Ag-Sn compound AgSn₂ [Fm3̄m], In incorporated on the Sn sublattice (In_{Sn}), sublattice concentration 1/16 by r2SCAN meta-GGA → substitution energy E_sub -0.30 eV
AgAl [R-3m], Au substituting for Ag, 1 in 16 by PET-OMat-S (machine-learned potential) → substitution energy E_sub -0.57 eV
Pt₂Ti₂SiGe [P4̄m2], Ir incorporated on the Pt sublattice (Ir_{Pt}), sublattice concentration 1/8 by DFT (PBEsol) → substitution energy E_sub 0.70 eV
Hf-Rh compound HfRh₃ [Pm3̄m], Ti incorporated on the Hf sublattice (Ti_{Hf}), sublattice concentration 1/8 by r2SCAN meta-GGA → substitution energy E_sub 0.60 eV
mercury cadmium zinc sulfide (HgCdZn₂S₄) [P3m1], Ga incorporated on the Zn sublattice (Ga_{Zn}) (site 2 of 2), sublattice concentration 1/8 by SevenNet-0+D3(BJ) (machine-learned potential) → substitution energy E_sub 0.18 eV
GeSiN₂O [Cc], Br incorporated on the O sublattice (Br_{O}), sublattice concentration 1/6 by PBE+D3 (remark: doubtful: it includes the strain energy of another functional's geometry) → substitution energy E_sub 4.83 eV
Mo₂SSe₂Te [P3m1], Sb incorporated on the Te sublattice (Sb_{Te}) (site 2 of 2), sublattice concentration 1/6 by DFT-LDA (remark: doubtful: it includes the strain energy of another functional's geometry) → substitution energy E_sub 0.74 eV
ZrHfS₃Se [P3m1], Br incorporated on the S sublattice (Br_{S}) (site 1 of 3), sublattice concentration 1/12 by DFT-LDA (remark: doubtful: it includes the strain energy of another functional's geometry) → substitution energy E_sub 0.03 eV
In₅P₂As₃ [Cm], C incorporated on the P sublattice (C_{P}) (site 2 of 2), sublattice concentration 1/6 by DFT (PBEsol) (remark: doubtful) → substitution energy E_sub 3.26 eV
Be2MnCo [Fm-3m], Ru substituting for Co, 1 in 8 by PET-OMat-S (machine-learned potential) → substitution energy E_sub 0.25 eV
tungsten molybdenum sulfide (W₃MoS₈) [Pmm2], Nb incorporated on the W sublattice (Nb_{W}) (site 2 of 3), sublattice concentration 1/6 by r²SCAN+D3(BJ) → substitution energy E_sub -0.87 eV
β-silicon nitride, O incorporated on the N sublattice (O_{N}) (site 1 of 2), sublattice concentration 1/16 by SCAN (remark: doubtful: it includes the strain energy of another functional's geometry) → substitution energy E_sub 1.60 eV
Zr2CS MAX phase [P63/mmc], Cl substituting for C, 1 in 8 by r2SCAN meta-GGA → substitution energy E_sub 2.47 eV
indium gallium nitride (InGaN₂) [P3m1], Hg incorporated on the In sublattice (Hg_{In}), sublattice concentration 1/9 by DFT (PBE) → substitution energy E_sub 3.35 eV
In3GaP2As2 [P-4m2], Sn substituting for Ga, 1 in 4 by DFT (PBE) → substitution energy E_sub 0.91 eV
Tc [Fm-3m], Mo substituting for Tc, 1 in 27 by DFT (PBE) → substitution energy E_sub 0.26 eV
tantalum tungsten carbide (Ta₄WC₅) [R3̄m], B incorporated on the C sublattice (B_{C}) (site 2 of 3), sublattice concentration 1/20 by r2SCAN meta-GGA (remark: doubtful: it includes the strain energy of another functional's geometry) → substitution energy E_sub 0.02 eV
NbSiC₂ [P3m1], N incorporated on the C sublattice (N_{C}) (site 5 of 6), sublattice concentration 1/18 by DFT (PBEsol) → substitution energy E_sub -1.58 eV
Na2Pt [Cmcm], Ag substituting for Pt, under +1.5% of biaxial strain in the (10-10) plane, 1 in 8 by DFT (PBE) → substitution energy E_sub -0.24 eV
tetragonal cesium bifluoride, K incorporated on the Cs sublattice (K_{Cs}), sublattice concentration 1/8 by DFT (PBEsol) (remark: doubtful: it includes the strain energy of another functional's geometry) → substitution energy E_sub 0.12 eV
Ge3As4 [I-43d], substitutional Ce on the Ge site, site fraction 1/12 by r2SCAN meta-GGA → substitution energy E_sub -2.25 eV
iron monoantimonide [Cmcm], Si incorporated on the Sb sublattice (Si_{Sb}), sublattice concentration 1/16 by DFT (PBEsol) → substitution energy E_sub 0.04 eV
Mo₃WS₇Te [P3m1], Sc incorporated on the Mo sublattice (Sc_{Mo}) (site 3 of 3), sublattice concentration 1/9 by PET-OMat-S+D3(BJ) (machine-learned potential) → substitution energy E_sub -0.60 eV
NbNi3 [Pmmn], Mo substituting for Nb, 1 in 8 by r2SCAN meta-GGA (remark: doubtful: it includes the strain energy of another functional's geometry) → substitution energy E_sub 0.90 eV
tungsten molybdenum selenide (WMoSe₄) [P6̄m2], Cr incorporated on the W sublattice (Cr_{W}), sublattice concentration 1/4 by vdW-DF-cx (remark: doubtful: it includes the strain energy of another functional's geometry) → substitution energy E_sub 0.35 eV
tetragonal tungsten disilicide [I4/mmm], Mo incorporated on the W sublattice (Mo_{W}), 1-in-9 doping, with -2.4% equibiaxial strain parallel to (001) by PET-OMAD-S (machine-learned potential) → substitution energy E_sub -0.50 eV
Zr₂SnHfO₆S₂ [Fmm2], Nb incorporated on the Zr sublattice (Nb_{Zr}), sublattice concentration 1/4 by r2SCAN meta-GGA (remark: doubtful: it includes the strain energy of another functional's geometry) → substitution energy E_sub 3.19 eV
magnesium zinc selenide (MgZnSe₂) [P3m1], As incorporated on the Se sublattice (As_{Se}) (next to 1 Mg and 3 Zn), 1-in-18 doping, with -0.8% equibiaxial strain parallel to (0001) by MACE-MPA-0 (machine-learned potential) → substitution energy E_sub 1.76 eV
rutile-type iridium oxide, N incorporated on the O sublattice (N_{O}), sublattice concentration 1/16 by DFT (PBE) → substitution energy E_sub 1.58 eV
Ge₂Si₃ [C2/m], Ga incorporated on the Si sublattice (Ga_{Si}) (next to 4 Ge), sublattice concentration 1/18 by PET-OMAD-S (machine-learned potential) → substitution energy E_sub 0.11 eV
marcasite-type osmium diantimonide, Ta incorporated on the Os sublattice (Ta_{Os}), sublattice concentration 1/8 by r2SCAN meta-GGA → substitution energy E_sub 1.09 eV
ZrSi₃O₈ [C2], N incorporated on the O sublattice (N_{O}) (site 2 of 4), sublattice concentration 1/16 by DFT (PBEsol) → substitution energy E_sub 5.21 eV